Simulation summary

NbTa2C2 (#166)
functional: HSE06 hybrid DFT
formation energy from the elements: -0.77 eV per atom

In5GaAs2Sb4 (#5)
functional: DFT (PBEsol)
remark: without LO-TO splitting
highest phonon wavenumber at q = 0 (without LO–TO splitting): 214 1/cm